Calculated properties

With r2SCAN+rVV10, we obtain for a 2-atom Sb cluster on Si(100)-(2×1):H with one H on each dimer atom (lowest-energy isomer identified, without surface reaction) (remark: this method missed its lab check; rests on an intact structure that is metastable against reacting with the surface) a binding energy per atom against isolated adatoms (positive if bound) of 1.32 eV, an energy to detach one atom as an isolated adatom of 2.65 eV and a binding energy per atom against free atoms (positive if bound) of 1.55 eV.

With r2SCAN+rVV10, we obtain for Mn_5 on hydroxylated monoclinic HfO<sub>2</sub>(-111) (2.3 terminal, 2.3 bridging OH per nm²) (lowest-energy isomer identified, without surface reaction) (remark: this method missed its lab check; rests on an intact structure that is metastable against reacting with the surface) a binding energy per atom against isolated adatoms (positive if bound) of 0.61 eV, an energy to detach one atom as an isolated adatom of 0.68 eV, a binding energy per atom against free atoms (positive if bound) of 1.97 eV and an energy to split into adsorbed clusters of 3 and 2 atoms of 0.63 eV.

Calculations on 4-atom Mg cluster on the Mo(110) surface (lowest-energy isomer identified, without surface reaction) with PBEsol (remark: the same calculation in r2SCAN+rVV10 missed its lab check; a larger cell may hold a lower, longer shape) yield a binding energy per atom against isolated adatoms (positive if bound) of 0.09 eV, an energy to detach one atom as an isolated adatom of 0.13 eV, an energy per atom relative to the bulk metal of -0.58 eV, a binding energy per atom against free atoms (positive if bound) of 2.30 eV and an energy to split into adsorbed clusters of 2 and 2 atoms of 0.17 eV.

With r2SCAN+rVV10, we obtain for a 5-atom Zn cluster on monolayer MoS2 (lowest form found, unreacted with the surface) (remark: this method missed its lab check; a larger cell may hold a lower, longer shape) a binding energy per atom against isolated adatoms (positive if bound) of 0.37 eV, an energy to detach one atom as an isolated adatom of 0.56 eV, an energy per atom relative to the bulk metal of 1.13 eV, a binding energy per atom against free atoms (positive if bound) of 0.56 eV and an energy to split into adsorbed clusters of 3 and 2 atoms of 0.74 eV.

Calculations on Mo_4 on clean IrO<sub>2</sub>(110) (lowest-energy isomer identified, without surface reaction) with PBEsol (remark: the same calculation in r2SCAN+rVV10 missed its lab check; may include a change of the surface itself; rests on an intact structure that is metastable against reacting with the surface; the thin slab distorts) yield a binding energy per atom against isolated adatoms (positive if bound) of 0.61 eV, an energy to detach one atom as an isolated adatom of 0.80 eV, an energy per atom relative to the bulk metal of 0.86 eV, a binding energy per atom against free atoms (positive if bound) of 6.26 eV and an energy to split into adsorbed clusters of 2 and 2 atoms of -0.11 eV.

With r2SCAN+rVV10, we obtain for a 6-atom Mo cluster on bare β-Si3N4(0001) (lowest form found, unreacted with the surface) (remark: this method missed its lab check; the intact adatom is only metastable; the surface is metastable, as it has a lower form; the flat form isn't level) a binding energy per atom against isolated adatoms (positive if bound) of -0.20 eV.

With r2SCAN+rVV10, we obtain for In_3 on clean InP(110) (lowest-energy isomer identified, without surface reaction) (remark: this method missed its lab check; the flat form isn't level) a binding energy per atom against isolated adatoms (positive if bound) of 0.25 eV, an energy to detach one atom as an isolated adatom of 0.53 eV and a binding energy per atom against free atoms (positive if bound) of 2.37 eV.

Calculations on a 3-atom Zn cluster on Ag(111) (lowest form found, unreacted with the surface) with RPBE (remark: the same calculation in r2SCAN+rVV10 missed its lab check) yield a binding energy per atom against isolated adatoms (positive if bound) of 0.13 eV, an energy to detach one atom as an isolated adatom of 0.30 eV, an energy per atom relative to the bulk metal of 0.27 eV and a binding energy per atom against free atoms (positive if bound) of 0.47 eV.

With r2SCAN+rVV10, we obtain for 3-atom Mg cluster on the Ti(0001) surface (lowest-energy isomer identified, without surface reaction) (remark: this method missed its lab check; the slab's magnetism may be an artefact) a binding energy per atom against isolated adatoms (positive if bound) of -0.07 eV, an energy per atom relative to the bulk metal of -0.26 eV and a binding energy per atom against free atoms (positive if bound) of 2.07 eV.

With r2SCAN+rVV10, we obtain for a 5-atom Nb cluster on Ta(110) (lowest form found, unreacted with the surface) (remark: this method missed its lab check) a binding energy per atom against isolated adatoms (positive if bound) of 0.56 eV, an energy to detach one atom as an isolated adatom of 0.76 eV, an energy per atom relative to the bulk metal of 0.39 eV, a binding energy per atom against free atoms (positive if bound) of 6.37 eV and an energy to split into adsorbed clusters of 3 and 2 atoms of 0.99 eV.

With r2SCAN+rVV10, we obtain for the Re_2 cluster on W(110) with a 1/2 ML (2×1) O overlayer in threefold hollows (lowest-energy isomer located, incl. any surface reaction) (remark: this method missed its lab check; it reacts with the surface, and a lower structure may well be missing) a binding energy per atom against isolated adatoms (positive if bound) of 1.14 eV, an energy per atom relative to the bulk metal of 2.07 eV and a binding energy per atom against free atoms (positive if bound) of 5.89 eV.

With PBEsol, we obtain for a 3-atom Pt cluster on monolayer MoTe2 (lowest form found, unreacted with the surface) (remark: the same calculation in r2SCAN+rVV10 missed its lab check) a binding energy per atom against isolated adatoms (positive if bound) of 0.31 eV, an energy to detach one atom as an isolated adatom of 0.92 eV and an energy per atom relative to the bulk metal of 2.11 eV.